Simulation summary

A Mo dopant on a Fe site in CsCl-type iron monoaluminide (1 in 16) was studied in r²SCAN (remark: doubtful: it includes the strain energy of another functional's geometry), where its energy of substitution equals -0.80 eV.
Within mBEEF, a Ru dopant on a Rh site in RhMnP in P31m (1 in 9) (remark: doubtful: it includes the strain energy of another functional's geometry) is found to have an energy of substitution of 0.26 eV.
Within HSE06, a Rh dopant on a Ni site in beta1-trinickel silicide (1 in 24) is found to have an energy of substitution of -0.01 eV.
N substituting for S (site 4 of 7) in NbW3S7Te in P3m1 (1 in 21) was studied in LDA (remark: doubtful: it includes the strain energy of another functional's geometry), where its energy of substitution equals 1.11 eV.